Computed values

Sb8Se3S9 (P-1) by HSE06 => calculated band gap 1.7 eV
(100) In2AlSb3 surface (Imm2) by r²SCAN+rVV10 => surface energy 0.6 J/m2
Sr2Ca2P2O (I4/mmm) by HSE06 => calculated least direct gap 1.86 eV
NaCl-type thorium monophosphide by r²SCAN => density 8.64 g/cm³, energy above competing phases -310 meV/atom, cohesive energy 6.40 eV/atom, states at Fermi level 0.60 per eV per atom [expt.: density 8.813 g/cm³ (X-ray), cohesive energy 1270 kJ/mol (heats of formation)]
Sm3Mg2Al (P-3m1) by r²SCAN (remark: 4f levels left out) => calculated band gap 0.0 eV
(001) Sc4CoNi2 surface (I4/mmm) by r²SCAN => surface energy 1.0 J/m2
SrV2O5 (Pmmn) by r²SCAN+U => largest altermagnetic splitting 0.03 eV, mean altermagnetic splitting 0.003 eV, lead of the best altermagnetic order over the best other 0.1 meV per magnetic atom
Cu6CrO8 (Fm-3m) by r²SCAN+DMFT at 600 K, paramagnetic => largest instantaneous local moment along one axis by DMFT 2.28 μB, paramagnet's largest lasting local moment along one axis by DMFT 2.00 μB, gap of the paramagnet by DMFT 1.45 eV